Calculated properties

Calculations on a surface N atom (bonded to 3 Al, and to B of the adsorbate; level with the adsorbate-free surface's top heavy atom) beside reacted BCl3 (split into BCl2 (on Al and N) and Cl (on Al)) on bare AlN(10-10) surface (coverage 1.08 per nm²) with r2SCAN+rVV10 (remark: other products may be lower) yield a shortest bond length N-Al of 1.92 Å, a longest bond length N-Al of 1.96 Å and a bond length N-B (to the adsorbate) of 1.38 Å.